First-principles data

Crystal & Symmetry & Case & Theory & Remark & Result \\
\hline
(0 0 1) CrB-type TaB surface & - & 6.3 Å film & DFT-PBEsol & - & electronic DOS in a window of about ±0.2 eV centered on the Fermi energy 0.365 states/eV per atom \\
monoclinic Zr2NbMoC4 & C2/m, No. 12 & - & DFT-PBEsol & - & electronic DOS in a window of about ±0.2 eV centered on the Fermi energy 0.361 states/eV per atom \\
θ-Al2Cu & I4/mcm & (100) surface, 6.1 Å film & DFT-PBE & - & electronic DOS in a window of about ±0.2 eV centered on the Fermi energy 0.412 states/eV per atom \\
cuprostibite (Cu2Sb) & - & (0 0 1) facet, 18.5 Å film & DFT-PBEsol & - & electronic DOS in a window of about ±0.2 eV centered on the Fermi energy 0.338 states/eV per atom \\
(0 1 0) orthorhombic PbSiGe2 surface & Pmn2_1, No. 31 & 8.5 Å film & DFT-PBEsol & - & electronic DOS in a window of about ±0.2 eV centered on the Fermi energy 0.287 states/eV per atom \\
(10-10) hexagonal TiSe surface & P6_3/mmc, No. 194 & 8.7 Å film & DFT-PBEsol & - & electronic DOS in a window of about ±0.2 eV centered on the Fermi energy 1.185 states/eV per atom \\
(1 0 0) alpha-WP2 surface & - & 14.8 Å film & DFT-PBEsol & - & electronic DOS in a window of about ±0.2 eV centered on the Fermi energy 0.417 states/eV per atom \\
CaAlSi & - & (11-20) surface slab, about 10 Å thick (on the ordered crystal's own axes), with Mg for the outermost Ca & DFT-PBE & - & electronic DOS in a window of about ±0.2 eV centered on the Fermi energy 0.481 states/eV per atom \\
(1 1 0) tetragonal Ti2TaWN2 surface & P4mm, No. 99 & 8.6 Å film & DFT-PBE & - & electronic DOS in a window of about ±0.2 eV centered on the Fermi energy 0.514 states/eV per atom \\
Cu & - & (110) surface slab, about 8 Å thick, with Pd for the outermost Cu & DFT-PBEsol & doubtful & electronic DOS in a window of about ±0.2 eV centered on the Fermi energy 0.468 states/eV per atom \\
(1 1 0) monoclinic HfTi2 surface & C2/m, No. 12 & 8.6 Å film & DFT-PBE & - & electronic DOS in a window of about ±0.2 eV centered on the Fermi energy 1.326 states/eV per atom \\
Cu2NI & C2 & (100) surface, 7.0 Å film & DFT-PBEsol & doubtful: the average over energy may be far from the value at the Fermi level itself, and can even change the other way & electronic DOS in a window of about ±0.2 eV centered on the Fermi energy 0.510 states/eV per atom \\
CrNi3 & I4/mmm & (100) surface, 6.9 Å film & DFT-PBEsol & not the ground state & electronic DOS in a window of about ±0.2 eV centered on the Fermi energy 1.272 states/eV per atom; spin polarisation near the Fermi level 21.66 %; maximum local spin moment 2.649 μ_B \\
W3GeSi5 & Fmm2 & - & PW91 & doubtful & electronic DOS in a window of about ±0.2 eV centered on the Fermi energy 0.095 states/eV per atom \\
RuAl2 & - & (10-10) film, about 15 Å thick ({211} on the underlying cubic axes), with Mg for the outermost Al & DFT-PBEsol & doubtful & electronic DOS in a window of about ±0.2 eV centered on the Fermi energy 0.616 states/eV per atom \\
1T-TiSe2 & P-3m1 & sheet, 2 layers & DFT-r2SCAN & - & electronic DOS in a window of about ±0.2 eV centered on the Fermi energy 0.236 states/eV per atom \\